First-principles data

A F atom occupying a N lattice site in hexagonal GaN (charge state +2) was studied in r2SCAN, where its displacement of F from the lattice site equals 0.02 Å.

F on C's site in C in Fd-3m (neutral, 1 unpaired electron) was studied in r2SCAN, where its displacement of F from the lattice site equals 0.41 Å.

A F atom occupying a C lattice site in 4H-SiC (4H, C(h) site, q = -1, F off-site after relaxation) was studied in r2SCAN, where its displacement of F from the lattice site equals 0.84 Å.

A F atom occupying an As lattice site in c-BAs (charge state -1, 1 unpaired electron, off-center F) was studied in r2SCAN, where its displacement of F from the lattice site equals 0.75 Å.